DFT-r2SCAN predicts that anti-K2NiF4-type Ca$_4$P$_2$O has a volume of 21.8 Å³/atom.